{"compound": "the reaction CH3OH* → CH3* + OH* on Ir(211) precovered with 12.8 F per nm²", "system": "1.09 nm² cell", "method": "optB88-vdW//rev-vdW-DF2", "remark": "not checked against measurements; the layer rearranges into a higher form than its reference, and a lower one may exist", "reaction energy (each species adsorbed separately) [eV]": 1.00}
{"compound": "clean Si(001)-2×1", "system": "reaction Si(SiH3)4(g) → Si(SiH3)3* + SiH3* (dissociative adsorption; the two halves go to facing atoms of two dimer rows) at whichever two nearby dimer atoms give the lowest path (bare Si and bare Si), 2.36 nm² cell", "method": "r2SCAN+rVV10", "remark": "not checked against measurements; other bonds change too", "reaction energy (from the separated reactants to the product) [eV]": -4.44}
{"compound": "hydroxylated monoclinic HfO2(-111), with 2.3 terminal OH and 2.3 bridging OH per nm²", "system": "reaction O-Hf(NMe2)3* + O → O-HfO(NMe2)2* + NMe2 (ligand's substitution by a radical; following O-H* + Hf(NMe2)4 → O-Hf(NMe2)3* + HNMe2; the grafted Hf is bonded to two O of the surface), 1.31 nm² cell", "method": "RPBE//r2SCAN+rVV10", "remark": "not checked against measurements", "reaction energy (from the separated reactants to the separated products) [eV]": -1.46}
{"compound": "the reaction AlH3I* → AlH3* + I* on Al/Cu-terminated θ-CuAl2(101)", "method": "RPBE//rev-vdW-DF2", "remark": "this method puts whole depositions too far uphill", "reaction energy (each species adsorbed separately) [eV]": -0.32}
{"compound": "dissociation of adsorbed CH3OH into adsorbed CH3O and H on Ru(10-15) with 1.8 preadsorbed Cp ligands per nm²", "system": "surface cell area 1.69 nm²", "method": "RPBE//rev-vdW-DF2", "remark": "not checked against measurements", "reaction energy (each species adsorbed separately) [eV]": -0.84}
{"compound": "bond-breaking step that turns adsorbed CoI2 into adsorbed CoI plus iodine adatom on Co/Si-terminated CoSi2(110)", "method": "optB88-vdW//rev-vdW-DF2", "remark": "this method puts whole depositions too far uphill", "reaction energy (each species adsorbed separately) [eV]": -0.89}
{"compound": "the reaction Al(CH3CH(CH2)CH3)3I* → Al(CH3CH(CH2)CH3)2I* + CH3CH(CH2)CH3* on Al/Cu-terminated η2-CuAl(001) (axes b < c < a)", "method": "r2SCAN+rVV10//rev-vdW-DF2", "remark": "this method puts whole depositions too far uphill", "reaction energy (each species adsorbed separately) [eV]": -0.90}
{"compound": "surface step NH3* + I* → NH2* + HI* on the Sc/Si-terminated (010) surface of ScSi, indexed with axes c < a < b", "method": "optB88-vdW//rev-vdW-DF2", "remark": "not checked against measurements", "reaction energy (each species adsorbed separately) [eV]": 1.66}
{"compound": "Langmuir–Hinshelwood step cyclo[CCH(O)CH2CH2CCHCH2CH2](a) + O(a) → cyclo[CCH(O)CH2CH2CCHCHCH2](a) + OH(a) over Rh(100)", "method": "rev-vdW-DF2", "remark": "not checked against measurements", "reaction energy (each species adsorbed separately) [eV]": -0.58}
{"compound": "bond-breaking step MoBr2* → MoBr* + Br* on bromine-precovered molybdenum (110), 6.2 Br nm⁻²", "system": "surface cell area 1.12 nm²", "method": "rev-vdW-DF2", "remark": "this method puts whole depositions too far uphill; an adsorbed state may be short-lived", "reaction energy (each species adsorbed separately) [eV]": -0.85}
{"compound": "dissociation of adsorbed Al(N(CH3)2)(cyclopentadienyl) into adsorbed Al(N(CH3)2) and adsorbed cyclopentadienyl on the Al-terminated (10-11) surface of Ni2Al3", "method": "optB88-vdW//rev-vdW-DF2", "remark": "this method puts whole depositions too far uphill", "reaction energy (each species adsorbed separately) [eV]": -0.25}
{"compound": "amorphous silicon oxycarbide with 9% C and no H (modelled as Si42C10O64)", "system": "reaction Si-O + CH3OH → Si-OCH3 + H-O of one molecule with one Si-O bond, at one 1.67 Å bond picked for a low transition state, with the attacked Si bonded to 4 O, and the leaving O to 2 Si at an angle of 158° to the bond", "method": "PBE0-D3(BJ) on r2SCAN+rVV10 geometries", "remark": "the same calculation in r2SCAN+rVV10 missed its lab check on reaction energies; the glass is a bond-switching model", "reaction energy (from the free gas and the empty glass, negative if favourable) [eV]": -1.35}
{"compound": "bare monoclinic ZrO2(-111)", "system": "etch step *ZrBr + HBr(g) → *ZrBr-Br + H (on 1 O), where Br is shared with Zr (HBr splitting its H-Br bond; once the site has reacted with 1 HBr), 1.33 nm² cell", "method": "RPBE//r2SCAN+rVV10", "remark": "not checked against measurements; other bonds change too; the product isn't quite the equation's", "reaction energy (from the separated reactants to the product) [eV]": -0.40}
{"compound": "CH3CH2CHC* dissociation to CH3CHCHC* and H* on Mo/Si-terminated t-MoSi2(110)", "method": "optB88-vdW//rev-vdW-DF2", "remark": "not checked against measurements", "reaction energy (each species adsorbed separately) [eV]": 0.08}